DFT results

According to DFT-LDA, AuAsTe (C2/m) has a density of electronic states g(E) within roughly 0.2 eV on either side of the Fermi level of 0.306 states/eV per atom.
According to r²SCAN+rVV10, a neutral Va_Hf center (site 1 of 2) in Hf3SnO8 (C2/m) (36-atom cell, from the pure elements) has an E_form of 18.80 eV.
According to HSE06 hybrid DFT, ZrTiZnGa(1 0 0) surface (I-4m2) (6.2 Å film) has a calculated band-gap energy of 0.00 eV.
According to r2SCAN meta-GGA, Ti2Ir2CoCuAl2 (P-4m2) has a cell length a of 4.262 Å and a lattice parameter c of 6.033 Å.
According to DFT (PBEsol), Sr2Pt4Ga3Bi (C222) has a density of electronic states g(E) within roughly 0.4 eV on either side of the Fermi level of 0.452 states/eV per atom.
At the PBEsol+DMFT level, ScZnVO4 (Imma) shows a largest lasting magnetic moment of any d shell in the paramagnetic regime of 1.918 μ_B and a maximum instantaneous local moment of a d shell of 2.136 μ_B.
According to HSE06 hybrid DFT, a neutral Sr vacancy in Sr2Pt3InGe4 (P-4m2) (30-atom cell) has a density of electronic states g(E) within roughly 0.4 eV on either side of the Fermi level of 0.360 states/eV per atom.
At the PET-OMat-S (machine-learned potential) level, LaLu3Ni4Sn2 (Amm2) shows a bulk modulus K of 85 GPa.
At the vdW-DF level, rubidium calcium hydride (RbCaH3) (Pm-3m) shows a me* of 0.53 m_e.
According to DFT (PBEsol), BePb3S4 (P-43m) has an atomic volume of 28.0 Å³ per atom.
At the r2SCAN meta-GGA level, Y4SeS2 (R-3m) shows a cell length a of 3.907 Å, a lattice parameter c of 38.45 Å, a mass density of 4.887 g/cc, a mean nearest-neighbour (NN) spacing of 2.754 Å and a shortest interatomic distance d_min of 2.710 Å.
According to DFT (PBEsol), Mg4La2PtPd(0 1 0) surface (Amm2) (8.5 Å film) has a vacuum work function of 3.31 eV.
At the HSE06 hybrid DFT level, Ca2Pd2Bi (C2/c) (remark: doubtful: it includes the strain energy of another functional's geometry) shows a formation energy from the elements of -0.87 eV atom⁻¹.
At the r²SCAN+rVV10 level, RuNi4Al5(1 1 0) surface (C2/m) (7.7 Å film) shows a vacuum work function of 4.68 eV.
At the DFT (PBEsol) level, HfPd6Ag (P4/mmm) shows a density of electronic states g(E) within roughly 0.4 eV on either side of the Fermi level of 0.801 states/eV per atom.
At the r²SCAN+SOC level, ScAu2Zn2Ga (P-3m1) (remark: doubtful: it includes the strain energy of another functional's geometry) shows a formation energy from the elements of -0.45 eV atom⁻¹.
According to MACE-MPA-0 (machine-learned potential), BaSr3Cu2As2O2 (Pm) has a transverse sound velocity vt of the polycrystalline aggregate of 2.413 km s⁻¹ and a ΘD (elastic) of 283.2 K.
At the PBEsol+U level, RbFeS2O8 (P-3) (remark: not the ground state) shows a highest spin magnetic moment among all atomic sites of 4.285 μ_B.
At the DFT-LDA level, VRuNiGa (I-4m2) shows a density of electronic states g(E) within roughly 0.2 eV on either side of the Fermi level of 0.897 states/eV per atom and an avg. Fermi velocity vF of 1.679 10⁵ m/s.
According to DFT (PBEsol), a Pb_Ti center in HfTi4N4 (I4/m) (1 in 16) has a density of electronic states g(E) within roughly 0.4 eV on either side of the Fermi level of 0.465 states/eV per atom.
According to DFT (PBEsol), a Sr_La center in LaIr (P6_3/mmc) (1 in 16) has a substitution energy of 1.50 eV.
According to r2SCAN meta-GGA, Pt2Cu(0001) surface (P6_3/mmc) (6.6 Å film) has a mean nearest-neighbour (NN) spacing of 2.629 Å, a slab thickness d between the centres of the outermost atoms of 4.219 Å and a shortest interatomic distance d_min of 2.629 Å.
At the DFT-LDA level, a neutral Va_N center (site 4 of 4) in Sn3Ge2SiN8 (R3m) (56-atom cell) (remark: doubtful: the moment doesn't fit the electron count, so bands are partly filled on this k-mesh) shows a net spin magnetic moment per cell of 0.750 μ_B and a highest spin magnetic moment among all atomic sites of 0.223 μ_B.
At the MACE-MPA-0 (machine-learned potential) level, the (11-20) surface of BaAg2Al (R-3m) (11.4 Å film) shows a γ_surf of 0.64 J/m2.